With ωB97M-V//ωB97X-D3(BJ), we obtain for gas-phase formation of the bare Si⁺ ion via e⁻ + Si(NSi$_{2}$H$_{6}$) → Si⁺ + NSi$_{2}$H$_{6}$ + 2e⁻ (remark: not checked against measurements) a thermochemical onset at 0 K of 12.42 eV.
With B2GP-PLYP-D3(BJ)//ωB97X-D3(BJ), we obtain for the gas-phase dissociative electron attachment e⁻ + SiH(NHtBu) → Si(NHtBu) + H⁻ (remark: not checked against measurements) a thermochemical onset at 0 K of 2.62 eV.
Calculations on the gas-phase dissociative ionization e⁻ + GeBr3I → GeBr2I + Br⁺ + 2 e⁻ with B2GP-PLYP-D3(BJ)//ωB97X-D3(BJ) (remark: not checked against measurements) yield a thermochemical onset at 0 K of 14.69 eV.
With ωB97M-V//ωB97X-D3(BJ), we obtain for the gas-phase dissociative ionization e⁻ + HfCl(NMe2)3 → HfCl(NMe2)2 + NMe2⁺ + 2 e⁻ (remark: not checked against measurements; a ground state's spin is unsure; the ion is taken intact, though it has a lower isomer) a thermochemical onset at 0 K of 13.05 eV.
With CCSD(T)//ωB97X-D3(BJ), we obtain for the gas-phase dissociative electron attachment e⁻ + AsH2(OSiMe3) → AsH2 + OSiMe3⁻ (remark: not checked against measurements) a thermochemical onset at 0 K of 0.45 eV.
Calculations on the gas-phase dissociative ionization e⁻ + PH2Et → PHEt⁺ (rearranged) + H + 2 e⁻ with r2SCAN-D4//ωB97X-D3(BJ) (remark: not checked against measurements) yield a thermochemical onset at 0 K of 11.30 eV.
Calculations on the gas-phase DEA channel ZrCl$_{3}$(NC$_{4}$H$_{8}$) + e⁻ → ZrCl$_{3}$⁻ + NC$_{4}$H$_{8}$ (ligand: pyrrolidino) with r2SCAN-D4//ωB97X-D3(BJ) (remark: not checked against measurements; a ground state's spin is unsure) yield a thermochemical onset at 0 K of 2.36 eV.
Calculations on the electron-impact fragmentation of CuClBr gas into the cation CuBr⁺ and the atomic anion Cl⁻ with ωB97M-V//ωB97X-D3(BJ) (remark: not checked against measurements) yield a thermochemical onset at 0 K of 8.41 eV.